1. amorphous In-Ga-Zn-O (In:Ga:Zn = 5:1:3), metal atom (of those within 4 Å) whose 1s level changes most at an O vacancy (charge +2): HSE06 ΔSCF on r2SCAN geometries (remark: not checked against measurements; a learned potential made the glass; without the cell's charged background, about 0.2 eV higher per unit of positive charge; some sites aren't minima in HSE06; some sites include a lasting rearrangement of the glass) In 3d ⟨ΔEb⟩ over 13 In sites (zero at the mean In binding energy of the film without defects) 0.39 eV, In 3d BE shift vs. the defect-free film's In mean (lowest of 13 In sites) -0.05 eV, highest In 3d core-level shift among 13 In sites, relative to the mean In 3d binding energy of the defect-free film 1.15 eV
2. Ca-Sn codoped zincblende AlN with 16.7% and 16.7% of the cations replaced, respectively, cell and ions relaxed to zero stress, single Al32Ca8Sn8N48 SQS cell: DFT-PBEsol (remark: not checked against measurements) a-axis length 4.602 Å
3. model 2 of the SiO2/Si(111) interface, O atom (bonded to 2 Si at 1.61 to 1.63 Å with an angle of 142°; 3.0 Å from the defect's centre; 1.3 Å into the amorphous SiO2 from the interface) at a Si dangling bond (backed by three O) (charge 0; spin moment 1 μB; 1.2 Å into the amorphous SiO2 from the interface) in a stack: PBEsol ΔSCF on HSE06 geometries (remark: atoms' shifts narrowly missed their lab check; one small model of the interface; the mean of any spin-split line) ΔEB(O 1s) relative to the same atom in the defect-free system -0.01 eV
4. ZnF2(110) with an extra ZnF2 formula unit, ligand transfer F* + SiCl2(CH3)2 → Cl* + SiFCl(CH3)2, which hands Cl to the added Zn atom (originally bonded to 5 F), surface unit cell of 1.65 nm²: HSE06-D3(BJ)//r2SCAN+rVV10 (remark: not checked against measurements) binding energy of the reactant on the surface before reaction (negative if bound) -1.03 eV, energy change from the separated reactants to the products as adsorbed, desorption not included -1.83 eV, ΔE (separated reactants → separated products, most stable surface structure found) -0.90 eV
5. GaAl3P4 in P-43m, Ta on Ga's site, an ordered alloy: r2SCAN with HSE06 band edges no-phonon line energy for hole trapping by the defect in charge state 0 1.27 eV, reorganization energy for hole capture by the q = 0 defect 0.16 eV, ⟨ħω⟩ (h⁺ capture, initial q = 0) 46 meV, Huang–Rhys factor (lower bound) for hole capture in the 0 charge state 3.4, classical energy barrier for hole capture by multiphonon emission at charge 0 2.00 eV, emission linewidth at room temperature for hole capture by the 0 charge state 0.24 eV
6. gas-phase elimination of Hacac (enol acetylacetone) from Rh(acac)(cod) + H2O2, forming Rh(OOH)(cod), Hacac: acetylacetone (enol), acac: acetylacetonate, cod: 1,5-cyclooctadiene: PBE0-D3(BJ)//ωB97X-D3(BJ) (remark: the same calculation in ωB97M-V missed its lab check on transition metals' reaction enthalpies) molar reaction enthalpy ΔrH at T = 298 K 91.3 kJ mol⁻¹
7. pristine copper (111) substrate, N atom (bonded to 3 C, and to Cu of the surface) of intact adsorbed (3-dimethylaminopropyl)dimethylindium, 1.14 nm⁻² coverage: RPBE ΔSCF on r2SCAN+rVV10 geometries (remark: not checked against measurements; partly dissociated, with a bond stretched by over 18%; at best metastable, as a reacted form is lower) core-level N 1s binding-energy shift (relative to N bonded to 3 C and In in gaseous InMe2(dmp), after adding the adsorbate-free surface's work function) -1.24 eV
8. SiH3Cl* dissociation to SiH3* and Cl* on the Ni/Si-terminated NiSi(111) surface at a preadsorbed PF3 coverage of 2.6 nm⁻², 1.16 nm² surface supercell: RPBE//rev-vdW-DF2 reverse reaction barrier with respect to separately adsorbed products 2.05 eV
9. α-cristobalite SiO2(101) with 2.4 OSiMe3 and 2.4 OH per nm², reaction O-H* + AlMe3 → O-AlMe2* + CH4 (first ligand exchange), 1.63 nm² surface cell: RPBE//r2SCAN+rVV10 (remark: not checked against measurements; includes a rearrangement after desorption) gaseous product desorption energy -0.95 eV
10. monoclinic HfO2 in P21/c, In on Hf's site next to interstitial H, charge -1, spin 1/2, about C1 symmetry, nucleus: Hf with 7 O at 2.04 to 2.26 Å, 5.65 Å from the atom with the most spin: DD-PBE0 on HSE06 geometries (remark: this charge is never the stable one) N↑ − N↓ in the atom's Voronoi cell 0.009 electrons
11. Ga-N cleavage by aqueous acetic acid in a Ga(OH)2(H2O)-NHGa(OH)2(H2O) cluster representing GaN, 3 extra explicit H2O, [etchant] = 1 M, incoming ligand coordinates to the metal first: LC-ωPBE-D3(BJ)/SMD//B3LYP-D4 (remark: this method missed its lab check; the change with temperature is unreliable; the metal has fewer neighbors than in many solids, so may react far more easily than its film; the metal may hold too few waters; ωB97M-V's barriers on metals are below measured ones; forms with a further bridge, which can be much lower, were left out) base-10 logarithm of the per-bond Eyring rate in s⁻¹ at 80 °C and an etchant concentration of 1 mol L⁻¹ 4.0
12. magnesia (MgO), zirconium atom occupying a magnesium lattice site (Zr_Mg), total spin moment of 0 μB in the +2 charge state and 1 μB in the +1 charge state: HISS + one-dimensional multiphonon theory with HSE06 coupling (remark: the carrier changes its orbital on the way; from an extrapolated curve; other routes probably dominate; such values missed their lab check badly, and real capture can be far faster) direct NMP electron capture cross section, 300 K, charge state +2 9.2e-19 cm²
13. EtSH adsorbed on GaAs(110), with one OH on each top Ga and one H on each top As, coverage 0.74 per nm², reacted: split into C2H5S (on Ga) and H (on O), 1 S-H bond opened: HSE06-D3//r2SCAN+rVV10 (remark: not checked against measurements; the surface is metastable, as it has a lower form; other products may be lower) reactive adsorption energy relative to the gas-phase molecule (negative = exothermic) -0.71 eV
14. amorphous In-Ga-Zn oxide (In:Ga:Zn = 1:1:2), In atom (bonded to 5 O; to 6 O without the defect; 2.44 Å from the defect) at an O vacancy (charge 0; the missing O was bonded to 2 In and 2 Zn; nearest metals Zn at 1.6 Å, In at 1.9 Å, In at 2.4 Å, Zn at 2.6 Å and Ga at 3.3 Å): DFT-r2SCAN (remark: not checked against measurements; a learned potential made the glass; with the core hole its sign may differ) initial-state In 1s core-level shift (CLS) from the mean In binding energy in the defect-free film 0.32 eV, initial-state In 1s core-level shift (CLS) from the same atom's binding energy in the pristine structure 0.22 eV
15. tetragonal (P42/nmc) phase of HfO2 doped with Tm on 12.5% of cation sites, with 3.12% of the O sites vacant for charge compensation, cell and ions relaxed to zero stress, single Hf28Tm4O62 SQS cell: HSE06 on r2SCAN+rVV10 geometries (remark: not checked against measurements; the tetragonal cell is distorted, and is tetragonal only on average; 4f levels left out) computed Eg (counting any defect levels) 5.97 eV
16. indium(III) phosphide (InP), beryllium–magnesium complex (Be_In–Mg_In), charge 0, Cs symmetry, local vibrational mode: the highest of 11 found about its light atoms: HSE06 at r2SCAN's lattice (remark: the defect has a further local mode, which wasn't calculated; further local modes may be missing) harmonic wavenumber for a supercell of 64 lattice sites with single-k-point sampling 566 cm^-1
17. an interstitial O2 molecule in amorphous Ga-Zn oxide (Ga:Zn = 2:1), at a site beside a void where it rests at charge 0 as a triplet O2 molecule, with O bonded to no metal, and O bonded to no metal, Fermi level at the conduction band minimum, against O2 gas: DFT-r2SCAN (remark: a learned potential made the glass; not checked against measurements, and a related check on crystals missed; without dispersion; one site in one model) E^f (q = 0) 0.43 eV, E^f (q = -1) -0.18 eV, E^f (q = -2) -1.22 eV
18. HZO (HfZrO4) in Pc, aluminum–scandium complex (Al_Hf–Sc_Hf), polar orthorhombic phase, Hf and Zr in alternate (001) planes, charge -1, spin 1/2, about C1 symmetry, nucleus: Sc with 7 O at 2.04 to 2.58 Å, part of the defect, 2.58 Å from the atom with the most spin: PBEsol on HSE06 geometries (remark: transition-metal guests' couplings missed their lab check; this charge is never the stable one) isotropic component of the ⁴⁵Sc hyperfine interaction -4.58 MHz, anisotropic hyperfine constant b of ⁴⁵Sc (A∥ = a + 2b) 1.03 MHz
19. N adatom on the mixed Si/Ti-terminated TiSi(210) surface, axes b < c < a, 1.0 N atoms/nm², most stable site: rev-vdW-DF2 (remark: this method missed its lab check on pure metals) N adsorbate formation energy relative to NH3(g) less 3/2 H2(g) (negative means exothermic) -0.39 eV
20. Mg diffusion along the coincidence interface of Cu(001) with TiN(001), matched at 13:9 surface cells, rotated by 33.7°, TiN strained by 1.5% and 1.5%: DFT-PBEsol (remark: the same calculation in r2SCAN missed its lab check; an idealized interface) segregation energy, E_seg, with respect to the most stable bulk site in Cu (negative for attraction) -0.71 eV
21. abstraction RhH(CO)4(g) + Cl(g) → Rh(CO)4(g) + HCl(g): ωB97M-V//ωB97X-D3(BJ) (remark: this method missed its lab check on transition metals' reaction enthalpies) molar reaction enthalpy ΔrH at T = 298 K -143.1 kJ mol⁻¹, ΔG_rxn (100 °C, 1 bar) -153.3 kJ mol⁻¹, ΔG_rxn (200 °C, 1 bar) -155.9 kJ mol⁻¹, ΔG_rxn (300 °C, 1 bar) -158.3 kJ mol⁻¹, ΔG_rxn (400 °C, 1 bar) -160.7 kJ mol⁻¹
22. Mo(110), with half a layer of O in threefold hollows (2×1), surface O atom (bonded to H and 2 Mo; donating an H bond to O; 0.5 Å above the adsorbate-free surface's top heavy atom) beside reacted BuPO3H2 (split into C4H10O3P (on Mo) and H (on O)), coverage 0.55 per nm²: r2SCAN on r2SCAN+rVV10 geometries (remark: other products may be lower) O Bader charge (ground state) -1.23 e, QTAIM charge of O in the presence of the core hole, including the hole's charge -0.82 e
23. clean (001) surface of WO3 in the monoclinic phase, band of the W-O stretch of O bonded to Mo and W (mixed with the Mo-O stretch of O bonded to Mo and W; Mo-Cl stretch of Cl bonded to Mo; one mode per cell) at the reacting site after the step MoO2Cl2 → MoO2Cl* + Cl*, 1.1 nm² supercell: r2SCAN+rVV10 (remark: not checked against measurements; the product may have lower forms; less sure, as it couples to atoms that were held) infrared intensity per cell for polarization perpendicular to the surface 32 km/mol
24. the reaction Ru(CH2CHCHCH2)(CO)3(g) + 3/8 (CH3)3CNH2(g) → Ru(s) + 11/8 CH2CHCHCH2(g) + 3/8 CH3CCH(g) + 3/2 CO2(g) + 3/8 HCN(g): r2SCAN+rVV10//rev-vdW-DF2 (remark: this method missed its lab check, putting depositions too far uphill) reaction energy (electronic) 1.54 eV, reaction free energy at 200 °C with each gas at 1 bar -0.12 eV, reaction free energy at 300 °C with each gas at 1 bar -0.44 eV, reaction free energy at 400 °C with each gas at 1 bar -0.75 eV
25. c-boron nitride, silicon atom occupying a boron lattice site (Si_B), charge 0, spin 1/2, about C3v symmetry, nucleus: Si with 4 N at 1.68 to 1.69 Å, part of the defect and with the most spin: PBEsol on HSE06 geometries (remark: this charge is never the stable one; the cell is far too small for this state; the isotropic part lacks core polarization) A_iso(²⁹Si) -6.82 MHz, anisotropic ²⁹Si hyperfine constant b (A∥ = a + 2b) -4.17 MHz
26. aqueous-phase Si–N bond scission by F⁻/NH4⁺ in the SiN_x model cluster Si(NH2)(OH)2-N(SiH3)2, 1 M pre-complexed etchant, +3 explicit H2O, associative route: PBE0-D3(BJ)/SMD//B3LYP-D4 (remark: this method missed its lab check) Gibbs free energy of association of the separated reactants into the reactant complex at 25 °C 12.3 kJ mol⁻¹, Gibbs free energy difference ΔG at 25 °C of transition state 1 (Si-F formation accompanied by H transfer) with respect to the sum of the isolated reactants 47.3 kJ mol⁻¹, Gibbs free energy of the first intermediate (adduct) relative to the separated reactants at 25 °C 3.1 kJ mol⁻¹, Gibbs energy change from the separated reactants to transition state 2 (formation of the Si–O bond accompanied by hydrogen transfer) at 25 °C 47.4 kJ mol⁻¹, ΔG of the second intermediate vs. separated reactants (adduct, 25 °C) 21.1 kJ mol⁻¹, Gibbs free energy of TS3 (H transfer) relative to the separated reactants at 25 °C 37.0 kJ mol⁻¹
27. amorphous In-Ga oxide (In:Ga = 1:2), In atom (bonded to 6 O; 3.25 Å from the defect) at an O vacancy holding one H (charge -1; as H on metal; the missing O was bonded to 1 In and 3 Ga; nearest metals Ga at 1.7 Å, Ga at 1.9 Å, Ga at 2.2 Å, In at 2.5 Å and Ga at 3.4 Å): DFT-r2SCAN (remark: such values missed their lab check, which had only other elements; a learned potential made the glass; it may ionize in a larger cell; metals trap two of the electrons, and in HSE06 such forms are almost never as stable as charge +1) ¹¹⁵In nuclear quadrupole coupling constant (C_Q) -170 MHz, EFG asymmetry parameter η 0.20
28. gallium(III) nitride (GaN), cadmium–manganese complex (Cd_Ga–Mn_Ga), charge 0, spin 3/2, about Cs symmetry, nucleus: N with 1 Mn at 1.79 Å, 2 Ga at 1.96 Å and 1 Cd at 2.26 Å, 1.79 Å from the atom with the most spin: DFT-HSE06 principal component of A(¹⁴N) with the smallest absolute value -1.29 MHz, principal component of A(¹⁴N) with the second-largest magnitude -4.89 MHz, largest-magnitude principal value of the ¹⁴N hyperfine tensor -8.71 MHz, core-polarization correction to the ¹⁴N Fermi-contact hyperfine coupling 2.46 MHz
29. anatase (titania), argon in an interstitial position (Ar_i), in the lowest-energy configuration along its migration path: DFT-r2SCAN (remark: a rival form or path lies close; not checked against measurements) V_rel (q = 0) 10.8 Å^3
30. Si-Ge bond breaking by acid hydrolysis (H3O⁺, aqueous) in the SiH(GeH3)2-GeH3 cluster model of SiGe, adduct-free direct pathway, 1 M etchant, 3 added explicit waters: LC-ωPBE-D3(BJ)/SMD//B3LYP-D4 (remark: this method missed its lab check; probably too high, as the hydronium must stay beside the bond; ωB97M-V's barriers for Ge and SiGe are far above those from measured etch rates) ΔG‡ at 25 °C (maximum rise in G from the reactants or any prior minimum) 183.9 kJ mol⁻¹, base-10 logarithm of the per-bond Eyring rate in s⁻¹ at 25 °C and an etchant concentration of 1 mol L⁻¹ -19.4
31. gaseous Y(NH2)(OiPr)2, name: amidodiisopropoxoyttrium: binary-encounter-Bethe (BEB) theory on Hartree-Fock orbitals with an ωB97M-V threshold (remark: not checked against measurements) maximum of the total ionization cross section σ_ion(E) for electron collisions 25.6 Å², energy of the electron-impact ionisation cross-section maximum 80 eV
32. overall reaction HfCl4(g) + (3/2) Si2H6(g) = HfSi(s) + 2 SiCl2(g) + (9/2) H2(g): RPBE//rev-vdW-DF2 (remark: this method missed its lab check, putting depositions too far uphill) reaction energy (electronic) 3.63 eV, reaction free energy at 200 °C with each gas at 1 bar 1.19 eV, reaction free energy at 300 °C with each gas at 1 bar 0.73 eV, reaction free energy at 400 °C with each gas at 1 bar 0.27 eV